Crystal & Symmetry & Case & Method & Result & experimental value \\
\hline
bct indium & - & at a pressure of 2 GPa & PET-OMAD-S (machine-learned potential) & Voigt–Reuss–Hill shear modulus 6.42 GPa; Young's modulus E in the Hill approximation 18.50 GPa; C$_{11}$ 74.14 GPa; C$_{12}$ 32.83 GPa; C$_{13}$ 51.91 GPa; C$_{33}$ 53.41 GPa & In (I4/mmm) at ambient pressure: C11 44.5 GPa (single crystal, 293 K), C33 44.4 GPa (single crystal, 293 K); In (face-centred tetragonal, I4/mmm) at ambient pressure: shear modulus 3.73 GPa; In (tetragonal (tI2), I4/mmm) at ambient pressure: Young's modulus 10.6 GPa (298 K); In (tetragonal, I4/mmm) at ambient pressure: C12 39.44 GPa, C13 40.4 GPa (single crystal, 300 K, adiabatic) \\
titania & Pnma & - & DFT (PBEsol) & Voigt–Reuss–Hill shear modulus 23.74 GPa; Young's modulus E in the Hill approximation 63.43 GPa; ΔE vs. anatase 54.15 meV atom⁻¹; VRH Poisson's ratio 0.336; polycrystalline P-wave velocity 5.994 km/s & TiO2 (phase not stated): shear modulus 113.54 GPa (single crystal, 298 K), Poisson's ratio 0.268 (single crystal); TiO2 (rutile, P42/mnm): Young's modulus 277 GPa, longitudinal speed of sound 9.2 km/s (polycrystal) \\
PbBaF$_{4}$ & P4/mmm & - & DFT (PBEsol) & Voigt–Reuss–Hill shear modulus 24.67 GPa; Young's modulus E in the Hill approximation 66.19 GPa; max. Γ phonon freq. (computed cell) 326.6 cm⁻¹; mixing energy relative to PbF$_{2}$ and BaF$_{2}$ in the Fm$\bar{3}$m structure 5.385 meV atom⁻¹; VRH Poisson's ratio 0.341; polycrystalline P-wave velocity 3.992 km/s & - \\
ZrPd$_{2}$Si$_{2}$ & I4/mmm & - & PET-OMAD-S (machine-learned potential) & Voigt–Reuss–Hill shear modulus 59.61 GPa; Young's modulus E in the Hill approximation 159.9 GPa; C$_{11}$ 212.6 GPa; C$_{12}$ 133.0 GPa; C$_{13}$ 137.9 GPa; C$_{33}$ 278.0 GPa & - \\